Simulation summary

Y2ScFe6Os3B6 (space group R-3m) / DFT (r2SCAN) / ΔEf -0.34 eV/atom